transition-state theory on r2SCAN+rVV10 (no better than guessing on published processes) predicts that the initial uptake of MoCl5 with no inhibitor on clean molybdenum (110) versus OH-terminated amorphous TiO2 (4.1 OH/nm²) (P_prec = 10 Pa) (remark: this method missed its lab check on sticking probabilities; first steps on ideal surfaces, not a film's selectivity; one patch of a glass that a learned potential made; this approach missed its lab check on selectivity; uptake on Mo(110) may be too high) has a log10 of the uptake rate ratio of Mo(110) to TiO2 at 250 °C of 0.0, a log10 of the uptake rate ratio of Mo(110) to TiO2 at 400 °C of 0.1 and a log10 of the uptake rate ratio of Mo(110) to TiO2 at 550 °C of 0.4.